Simulation summary

Q: What does HSE06 hybrid DFT give for KRhTe2 [P-3m1]?
A: The electron band mass is 0.27 mₑ.

Task: estimate the GGA-PBEsol result for NaSr2O6At [Fm-3m].
Answer: electron band mass 0.42 mₑ

Task: estimate the r2SCAN meta-GGA result for a two-dimensional crystal of CoI3 [No. 148] (layer count 2) (remark: doubtful).
Answer: electron band mass 6.70 mₑ

Q: What does mBJ give for Sn2SiSe4 [No. 8]?
A: The electron band mass is 0.58 mₑ.